DFT results

Calculations on a N substitutional on O in YCuW2O8 in P2/c, #13 with the study of a defect (r2SCAN, against HSE06's band edges, with one trapped carrier's self-interaction removed) yield an energy of formation of the defect with the Fermi energy at the gap centre, in the growth limit that favours it of 2.46 eV.